DFT results

Compound, Case, Functional, Remark, Oxygen-17 quadrupolar coupling C_Q [MHz], Quadrupolar asymmetry
"a-InGaZnO₄ (low density, 5.53 g/cc)", "O atom (bonded to 3 In; to 3 In and 1 Zn without the defect; 2.70 Å from the defect) at an O vacancy (charge +2; the missing O was bonded to 3 In and 1 Zn; nearest metals In at 2.2 Å, In at 2.4 Å, In at 2.8 Å, In at 3.3 Å and Zn at 3.5 Å)", r²SCAN, such values missed their lab check; a learned potential made the glass; includes a lasting rearrangement of the glass, 5.37, 0.47